DFT results

We ran HSE12 on Ta3Te2Se4 (Cm, #8) (remark: doubtful: it includes the strain energy of another functional's geometry) and found that its mixing energy relative to TaTe2 and TaSe2 in the C2/m structure is 1.439 meV per atom.